First-principles data

1. trigonal Pd2AgSn2 (#156), neutral palladium-on-silver antisite defect, 30-atom simulation cell: PBEsol avg. 1NN radial relaxation around the defect (+ outward, − inward) -0.040 Å, largest host-atom relaxation distance 0.124 Å
2. tetragonal Cu2ZnSnS4 (copper zinc tin sulphide) (#82), neutral copper-on-zinc antisite defect, 32-atom simulation cell: r²SCAN avg. 1NN radial relaxation around the defect (+ outward, − inward) -0.043 Å, largest host-atom relaxation distance 0.047 Å
3. orthorhombic Ba2GeSi (#38), neutral barium vacancy (next to 8 Ba, 4 Ge and 3 Si), 28-atom simulation cell: PBEsol avg. 1NN radial relaxation around the defect (+ outward, − inward) -0.021 Å, largest host-atom relaxation distance 0.180 Å
4. InGa3O6 (Cm), neutral O vacancy (site 4 of 6), 30-atom cell: PBEsol avg. 1NN radial relaxation around the defect (+ outward, − inward) -0.058 Å, largest host-atom relaxation distance 0.253 Å